Computed values

r²SCAN+rVV10 predicts that a surface Si atom (bonded to 4 Ni and Si, and to I of the adsorbate; 0.1 Å above the adsorbate-free surface's top heavy atom) beside reacted HI (split into I (on Si) and H (on Si)) on clean NiSi(010) slab (Miller indices referred to the Pnma cell with b shortest) (adsorbed at a surface density of 0.89 × 10¹⁴ per cm²) (remark: the thin slab distorts; the surface is metastable, as it has a lower form; other products may be lower) has a distance from Si to its nearest bonded Ni neighbour of 2.26 Å, a longest Si-Ni bond distance of 2.43 Å, a bond distance R(Si–Si) of 2.48 Å and a Si(surface)-I(adsorbate) bond distance of 2.51 Å.